Computed values

We ran DFT-r2SCAN on a Ga dangling bond (backed by three N) near the interface of HfO2 on GaN(0001) (0.7 Å into the GaN from interface 1, the Ga face, (0001), of GaN against HfO2, total charge 0, reaction: Ga• + NH3 → Ga-NH2 + H) (remark: one path at one site in one model; the released atom ends up bonded, not free; not checked against measurements) and found that its energy of the transition state relative to the neutral dangling bond alone and NH3 in the gas is 1.10 eV.

When the near-interface indium dangling bond (backed by two phosphorus atoms and one oxygen atom) in a stack of Al2O3 on indium-terminated InP(001) (0.4 Å into the InP from interface 2, the lower cation-terminated (001) face of InP against Al2O3, total charge 0, reaction: In• + NH3 → In-NH2 + H) is calculated with r²SCAN+rVV10 (remark: one path at one site in one model; the released atom ends up bonded, not free; not checked against measurements), the energy of the transition state relative to the neutral dangling bond alone and NH3 in the gas is 0.96 eV and the energy of the final state relative to the neutral dangling bond alone and NH3 in the gas is 0.23 eV.

When an As dangling bond (back-bonded to two Ga) near the Al2O3/As-terminated GaAs(001) interface (0.7 Å into the GaAs from interface 1, the upper As-terminated (001) face of GaAs against Al2O3, total charge 0, reaction: among the atoms of As• + NH3, a step that breaks As-As, Al-N and N-H and forms As-N, As-H and Al-N) is calculated with DFT-HSE06 (remark: one path at one site in one model; a more direct path may be much lower; the dangling bond's spin starts on another atom; more than one step, with one saddle converged; not checked against measurements), the energy of the transition state relative to the neutral dangling bond alone and NH3 in the gas is 2.37 eV.

When a near-interface Si dangling bond backed by three O, SiO2 on Si(001) (3.1 Å into the amorphous SiO2 from interface 1, total charge 0, reaction: Si• + NH3 → Si-NH2 + H) is calculated with LC-ωPBE (remark: one path at one site in one model; the bonds that change differ from those named; not checked against measurements), the energy of the transition state relative to the neutral dangling bond alone and NH3 in the gas is 0.26 eV.

We ran DFT-HSE06 on a germanium dangling bond with two Si back-bonds and one Ge back-bond near the SiO2/Si0.75Ge0.25(001) interface, Si0.75Ge0.25 relaxed (0.9 Å into the Si0.75Ge0.25 from interface 1, total charge 0, reaction: Ge• + NH3 → Ge-NH2 + H) (remark: one path at one site in one model; the bonds that change differ from those named; the released atom ends up bonded, not free; not checked against measurements) and found that its energy of the transition state relative to the neutral dangling bond alone and NH3 in the gas is 1.28 eV and its energy of the final state relative to the neutral dangling bond alone and NH3 in the gas is 1.23 eV.